DFT results

DFT-PBEsol run on Tl2IrPO8 (Cmmm, no. 65) finished: calculated bandgap energy = 0.00 eV
vdW-DF-C09 run on CuIr4Sr2Sb3 (P-4m2, no. 115) finished: calculated bandgap energy = 0.00 eV
vdW-DF3-opt2 run on wurtzite HgS (P63mc, no. 186) finished: calculated bandgap energy = 0.00 eV; vs observed: HgS (P3121): band gap 2.0 eV (red form)
DFT (r2SCAN) run on In4PAsSb2 (Aem2, no. 39), at p = 1.5 GPa finished: calculated bandgap energy = 0.19 eV
hybrid DFT (HSE06) run on BiPd6Pb (Amm2, no. 38) finished: calculated bandgap energy = 0.00 eV
TASK run on PtHfSe4 (P1, no. 1) finished: calculated bandgap energy = 0.83 eV
MS2 run on ZrTa3C4 (Pm-3m) finished: calculated bandgap energy = 0.00 eV
hybrid DFT (HSE06) run on rhombohedral Bi (R-3m, no. 166), sheared by +0.75% between the [1-100] and [11-20] axes finished: calculated bandgap energy = 0.00 eV; vs observed: unstrained Bi (R-3m): smallest direct gap 0.01 eV (0 K, L-point gap of a semimetal, indirect band overlap)
DFT (r2SCAN) run on NaLaSrSTe2 (Cmcm, no. 63), at the lattice parameters of SrLaAgSTe2 finished: calculated bandgap energy = 1.34 eV
DFT (r2SCAN) run on Ti2Si2O7 (C2/m, no. 12) (remark: doubtful: it relaxed to a cell whose proportions differ from the given one's by over 8%) finished: calculated bandgap energy = 0.43 eV
HSE06+D3 run on C3Se8 (P-1), at 1 GPa finished: calculated bandgap energy = 1.78 eV
DFT (r2SCAN) run on NiZrSi3 (Cmmm, no. 65) finished: calculated bandgap energy = 0.00 eV
DFT-PBEsol run on PbTiScN (P-3m1, no. 164), P-3m1 configuration, 0% heteroatomic pairs finished: calculated bandgap energy = 0.00 eV
DFT-PBEsol run on FeGaO4 (I41md), +1.6% biaxial strain in the (001) plane, other dimensions held finished: calculated bandgap energy = 0.00 eV
HSE06+D3(BJ) run on C10H10Cl4N2Pt (C2/m, no. 12), at p = 3 GPa finished: calculated bandgap energy = 2.14 eV
DFT (r2SCAN) run on ScCuPb (P-62m), -1.6% biaxial strain in the (10-10) plane finished: calculated bandgap energy = 0.00 eV
TASK run on RhIrSrO6 (P-31m, no. 162) finished: calculated bandgap energy = 0.00 eV
PBEsol+DMFT run on NbCs2I6 (Fm-3m, no. 225) finished: calculated bandgap energy = 0.00 eV
GW (G0W0@r2SCAN) run on GaHgCl4 (P-1, no. 2), at p = 4 GPa finished: calculated bandgap energy = 4.79 eV
hybrid DFT (HSE06) run on Ga5NP4 (Imm2, no. 44), at the lattice parameters of Ga5NAs4 finished: calculated bandgap energy = 0.84 eV
hybrid DFT (HSE06) run on CsSbN2 (Fd-3m, no. 227) (remark: doubtful: two programs disagree under PBEsol) finished: calculated bandgap energy = 1.37 eV
hybrid DFT (HSE06) run on Sc4Ca3O9 (R3, no. 146) finished: calculated bandgap energy = 5.78 eV
HISS run on Fe3Ru4Si (I4/mmm) finished: calculated bandgap energy = 0.00 eV
hybrid DFT (HSE06) run on ZnCaSiGeN4 (I-4, no. 82), (001) plane strained biaxially by -1% finished: calculated bandgap energy = 3.71 eV
GW (G0W0@r2SCAN) run on C10H2F4O2S (P-1, no. 2), at p = 4 GPa finished: calculated bandgap energy = 5.33 eV
DFT-PBEsol run on Mg3WN4 (C2/m), +1% biaxial strain in the (001) plane finished: calculated bandgap energy = 1.79 eV
hybrid DFT (HSE06) run on IrRuNb2O8 (Imm2, no. 44), (001) plane strained biaxially by +1.5% finished: calculated bandgap energy = 1.41 eV
DFT (r2SCAN) run on CoMn3Y2Si4 (P-4m2, no. 115) finished: calculated bandgap energy = 0.00 eV
hybrid DFT (HSE06) run on SnIn3Sc3Se8 (R-3m, no. 166), at p = 2 GPa finished: calculated bandgap energy = 0.00 eV
vdW-DF2 run on CdSbO2F (P21/m, no. 11) finished: calculated bandgap energy = 2.27 eV
GW (G0W0@HSE06) run on NaP3O8 (C2/m, no. 12), -3% uniaxial strain parallel to [001] finished: calculated bandgap energy = 8.72 eV
DFT (r2SCAN) run on C15 HfCo2 (Fd-3m) finished: calculated bandgap energy = 0.00 eV